{"compound": "adsorbed CH2CH on Rh(211)", "method": "rev-vdW-DF2", "smallest bond length between C of the adsorbate and Rh of the surface [Å]": 2.00, "max. C-H bond length (adsorbate) [Å]": 1.10, "length of the C–C bond in the adsorbed state [Å]": 1.41}